Computed values

r²SCAN gives BaSrCrNbO6 (F-43m, #216) (remark: not the ground state; doubtful: the cell and its end members may not have kept one structure) an E_mix (ref. Ba2CrNbO6 and Sr2CrNbO6, both Fm-3m) of 6.416 meV atom⁻¹.